formula & symmetry & case & functional & result \\
\hline
KTl(11$\bar{2}$0) & P6$_3$/mmc & 10.7 Å thick film & r²SCAN & avg. NN distance r$_{NN}$ 3.320 Å; vertical distance between the film's topmost and bottommost nuclei 8.886 Å; minimum interatomic distance 2.955 Å \\
Sr$_5$CaO$_6$(010) & C2/m & 10.8 Å thick film & HSE & avg. NN distance r$_{NN}$ 2.392 Å; vertical distance between the film's topmost and bottommost nuclei 8.839 Å; minimum interatomic distance 2.268 Å \\
Pt3Ni4 & Immm & (010) surface, 8.9 Å film & r²SCAN & avg. NN distance r$_{NN}$ 2.514 Å; vertical distance between the film's topmost and bottommost nuclei 7.115 Å; minimum interatomic distance 2.449 Å \\
Ta$_2$Ru$_3$(110) & I4/mmm & 6.7 Å thick film & r²SCAN & avg. NN distance r$_{NN}$ 2.583 Å; vertical distance between the film's topmost and bottommost nuclei 4.546 Å; minimum interatomic distance 2.524 Å \\
MgYRh$_4$Sb$_2$(11$\bar{2}$0) & R$\bar{3}$m & 11.1 Å thick film & r²SCAN & avg. NN distance r$_{NN}$ 2.646 Å; vertical distance between the film's topmost and bottommost nuclei 9.093 Å; minimum interatomic distance 2.408 Å \\
SnAu & - & thin film exposing the (110) face, thickness of about 15 Å, with substitution of the outermost Sn by Al & GGA-PBEsol & avg. NN distance r$_{NN}$ 2.853 Å; height difference Δz between the highest and lowest atoms 11.94 Å; distance from a substituent to the closest unsubstituted atom of the slab 2.645 Å \\
Mg$_5$Rh$_6$Cu(001) & Immm & 13.0 Å thick film & r²SCAN & avg. NN distance r$_{NN}$ 2.601 Å; vertical distance between the film's topmost and bottommost nuclei 11.31 Å; minimum interatomic distance 2.523 Å \\
Y$_5$Sc$_4$In$_4$(101) & I4/m & 8.8 Å thick film & r²SCAN & avg. NN distance r$_{NN}$ 3.004 Å; vertical distance between the film's topmost and bottommost nuclei 7.548 Å; minimum interatomic distance 2.851 Å \\